{"formula": "P42/nmc-phase HfO₂ whose cation sites are 6.25% Lu and whose O sites are 1.56% vacant, the vacancies compensating the dopant", "case": "stress-free, one quasi-random Hf30Lu2O63 cell", "xc": "HSE06 hybrid DFT", "remark": "not checked against measurements", "calculated band-gap energy (counting any defect levels) [eV]": 6.01}
{"formula": "polar orthorhombic ZrO₂ (space group 29) with a cation-site Ge fraction of 6.25%", "case": "(001) film at 0% biaxial strain, one quasi-random Zr30Ge2O64 cell", "xc": "DFT (PBEsol)", "remark": "not checked against measurements", "calculated band-gap energy (counting any defect levels) [eV]": 3.67}
{"formula": "perovskite-phase SrTiO₃ with Hf occupying 1 of the Ti sites in 4 formula units", "case": "(001) film clamped to the lattice of SrVO3, space group P4", "xc": "DD-PBE0 on r²SCAN+rVV10 geometries", "remark": "not checked against measurements; for one orientation of the dopants", "calculated band-gap energy [eV]": 3.88}
{"formula": "h-BN-like ZnO with 16.7% Cd substitution on the cation sublattice, layers constrained to be planar", "case": "stress-free, one quasi-random Zn40Cd8O48 cell", "xc": "HSE06 on r²SCAN+rVV10 geometries", "remark": "this method missed its lab check", "calculated band-gap energy (counting any defect levels) [eV]": 2.26}
{"formula": "substitutionally doped TiO₂ (α-PbO₂ prototype, 8 formula units) with La occupying 1 of the Ti sites and Cl occupying 1 of the O sites", "case": "lowest arrangement found, stress-free, space group P1", "xc": "HSE06 on r²SCAN+rVV10 geometries", "remark": "not checked against measurements; the α-PbO2-type cell is partly reconstructed; the α-PbO2-type cell's phonons weren't tested", "calculated band-gap energy [eV]": 3.95}
{"formula": "Ca-doped monoclinic Hf₀.₅Zr₀.₅O₂ (P21/c) with Ca on 3.12% of cation sites and charge-compensating vacancies on 1.56% of O sites", "case": "clamped to the polar phase's (111) plane at +3% biaxial strain, in its own lowest orientation, one quasi-random Zr16Hf15CaO63 cell", "xc": "DFT (PBEsol)", "remark": "not checked against measurements", "calculated band-gap energy (counting any defect levels) [eV]": 3.64}
{"formula": "Y-doped zinc-blende Al₀.₈₃Sc₀.₁₇N (12.5% of cations replaced)", "case": "stress-free, one quasi-random Al34Sc8Y6N48 cell", "xc": "HSE06 on r²SCAN+rVV10 geometries", "remark": "this method missed its lab check", "calculated band-gap energy (counting any defect levels) [eV]": 3.95}
{"formula": "tetragonal (P42/nmc) HfO2 with Ti on 12.5% of the cation sites", "case": "clamped to the polar phase's (001) plane at 0% biaxial strain, in its own lowest orientation, one quasi-random Hf28Ti4O64 cell", "xc": "HSE06 on r²SCAN+rVV10 geometries", "remark": "not checked against measurements; the tetragonal cell is distorted, and is tetragonal only on average", "calculated band-gap energy (counting any defect levels) [eV]": 4.96}
{"formula": "monoclinic (P21/c) ZrO2 with uncompensated vacancies on 4.69% of the O sites", "case": "stress-free, Zr32O61 cell", "xc": "HSE06 hybrid DFT", "remark": "not checked against measurements", "calculated band-gap energy (counting any defect levels) [eV]": 1.50}
{"formula": "8-formula-unit perovskite SrTiO₃ cell containing 2 Y in place of Ti and 1 vacant O site", "case": "lowest arrangement found, stress-free, space group P1", "xc": "DFT (PBEsol)", "remark": "not checked against measurements", "calculated band-gap energy [eV]": 3.00}
{"formula": "w-GaN:Sc with Sc at 41.7% of cation sites", "case": "stress-free, one quasi-random Ga28Sc20N48 cell", "xc": "HSE06 hybrid DFT", "remark": "this method missed its lab check", "calculated band-gap energy (counting any defect levels) [eV]": 3.81}
{"formula": "La-doped monoclinic Hf₀.₅Zr₀.₅O₂ (P21/c) with La on 6.25% of cation sites and charge-compensating vacancies on 1.56% of O sites", "case": "clamped to the polar phase's (001) plane at -1% biaxial strain, in its own lowest orientation, one quasi-random Hf15Zr15La2O63 cell", "xc": "DFT-LDA", "remark": "not checked against measurements", "calculated band-gap energy (counting any defect levels) [eV]": 3.49}
{"formula": "SnS-structured monolayer GeS", "case": "at +4% strain along the zigzag axis with the other axis held, relaxed from a polar start", "xc": "r2SCAN meta-GGA", "remark": "not checked against measurements", "calculated band-gap energy [eV]": 2.19}
{"formula": "RP-phase Ba₃Zr₂O₇", "case": "(001) film at 0% biaxial strain, space group I4/mmm", "xc": "HSE06 on r²SCAN+rVV10 geometries", "remark": "not checked against measurements; functionals give different space groups", "calculated band-gap energy [eV]": 4.72}
{"formula": "polar orthorhombic (Pca2_1) HfO₂, Zr on 25% of cation sites, dopants filling adjacent cation planes in turn, planes normal to the polar phase's c axis", "case": "stress-free, Hf24Zr8O64 cell, uniform polarization reversal through the tetragonal structure", "xc": "HSE06 on r²SCAN+rVV10 geometries", "calculated band-gap energy (at the transition state) [eV]": 6.19}
{"formula": "180° domain wall on the (101̄0) plane in wurtzite InN", "case": "the zigzag inversion boundary IDB*, at +4% biaxial strain across the polar axis", "xc": "r²SCAN+rVV10", "remark": "not checked against measurements; one structure has almost no gap; small changes of the gap are unreliable", "calculated band-gap energy (of a single domain, on the supercell's k-mesh) [eV]": 0.13, "calculated band-gap energy (with the walls, on the supercell's k-mesh) [eV]": 0.05, "VBM shift relative to a single domain [eV]": 0.05, "conduction-band edge shift relative to a single domain [eV]": -0.03}